DFT results

1. adsorbed N(CH3)3 on Ir(111): r²SCAN+rVV10//rev-vdW-DF2 (remark: the same calculation in rev-vdW-DF2 missed its lab check on binding energies) adsorption Gibbs free energy ΔG_ads(T, p) at T = 200 °C and p = 10 Pa, harmonic approximation -0.37 eV, adsorption Gibbs free energy ΔG_ads(T, p) at T = 300 °C and p = 10 Pa, harmonic approximation -0.11 eV, adsorption Gibbs free energy ΔG_ads(T, p) at T = 400 °C and p = 10 Pa, harmonic approximation 0.15 eV